Simulation summary

ordered In1.5Ga0.5O3 (Ia-3, cubic), C interstitial by r2SCAN, against HSE06's band edges → trap depth of the deepest defect level, relative to the nearest band edge 0.81 eV
α-ZrW2O8, Mg interstitial by r2SCAN, against HSE06's band edges → trap depth of the deepest defect level, relative to the nearest band edge 1.30 eV